Calculated properties

- TiNbSi4 [F222], (110) surface, 6.2 Å film: DFT-PBEsol density of states N(E) averaged over approximately EF ± 0.2 eV 0.631 states/eV per atom
- RuNbO4 [Cmmm]: SevenNet-0 (machine-learned potential) cell volume per atom 11.6 A^3/atom